LDA predicts that the (001) facet of monoclinic RhCo [P2/m] (6.3 Å slab) has a total magnetic moment per atom of 1.02 μ_B/atom.
PBEsol predicts that tetragonal MnCo₃Fe₆Ni₆ [I4mm] has a total magnetic moment per atom of 1.47 μ_B/atom.
PBEsol gives the (100) facet of tetragonal CrP [I4₁md] (6.0 Å slab) (remark: doubtful) a total magnetic moment per atom of 0.07 μ_B/atom.
PBEsol gives the (110) facet of tetragonal Sc₄FeGa₃ [P4/mmm] (9.1 Å slab) a total magnetic moment per atom of 0.06 μ_B/atom.
PBEsol predicts that the (110) facet of cubic HfIrCoAl [F4̄3m] (6.5 Å slab) has a total magnetic moment per atom of 0.00 μ_B/atom.
BLYP gives the (110) facet of post-perovskite CaIrO₃ (12.1 Å slab) (remark: doubtful) a total magnetic moment per atom of 0.00 μ_B/atom.
PBEsol+SOC gives monoclinic CsCrTe₂ [C2/m] a total magnetic moment per atom of 0.75 μ_B/atom.
r2SCAN gives the (010) facet of orthorhombic TaMn₂B₄ [Immm] (7.8 Å slab) a total magnetic moment per atom of 0.65 μ_B/atom.
MS-B86bl predicts that orthorhombic Fe₂Ni₃Pt₄ [Fmm2] has a total magnetic moment per atom of 1.12 μ_B/atom.
HSE06 predicts that the (110) facet of tetragonal LaTa₂Fe₃ [P4/mmm] (8.6 Å slab) has a total magnetic moment per atom of 0.80 μ_B/atom.
HSE06 predicts that orthorhombic Ti₂TaVO₈ [Imm2] has a total magnetic moment per atom of 0.17 μ_B/atom.
r2SCAN+rVV10 predicts that the (010) facet of monoclinic MgMnBi₂S₄Cl₂ [C2/m] (3.8 Å slab) (remark: not the ground state) has a total magnetic moment per atom of 0.50 μ_B/atom.
PBEsol predicts that rhombohedral RbNdS₂ [R3̄m] has a total magnetic moment per atom of 0.75 μ_B/atom.
r2SCAN+rVV10 predicts that the (110) facet of cubic ScIrCoSn [F4̄3m] (6.7 Å slab) has a total magnetic moment per atom of 0.28 μ_B/atom.
HSE06 predicts that the (112̄0) facet of trigonal Cu₂FeAlO₄ [P3̄m1] (5.6 Å slab) has a total magnetic moment per atom of 0.62 μ_B/atom.
PBEsol predicts that cubic RhCoZnSn [F4̄3m] has a total magnetic moment per atom of 0.06 μ_B/atom.
PBEsol predicts that FeCoPt [I4mm] has a total magnetic moment per atom of 1.56 μ_B/atom.
v2-sregTM predicts that tetragonal Np₂Se₅ [P4₂/nmc] (remark: doubtful: the k-mesh, or the interpolation on it, may be too coarse) has a total magnetic moment per atom of 0.88 μ_B/atom.
PBEsol gives the (11-20) surface of KHoS2 [R-3m] (6.0 Å film) (remark: not the ground state) a total magnetic moment per atom of 1.00 μ_B/atom.
HSE06 predicts that the (100) facet of tetragonal MnAuZn₂ [I4̄m2] (8.0 Å slab) has a total magnetic moment per atom of 1.12 μ_B/atom.
PBEsol gives a freestanding sheet of orthorhombic VTe₅ [Cmcm] (1-layer) a total magnetic moment per atom of 0.16 μ_B/atom.
vdW-DF-cx gives rhombohedral Ti₃VTe₈ [R3̄m] a total magnetic moment per atom of 0.11 μ_B/atom.
r2SCAN+rVV10 predicts that the (101̄1) facet of rhombohedral Mn₃Ga₄ [R3̄m] (7.1 Å slab) has a total magnetic moment per atom of 1.56 μ_B/atom.
PBEsol gives zircon-type DyVO₄ a total magnetic moment per atom of 0.83 μ_B/atom.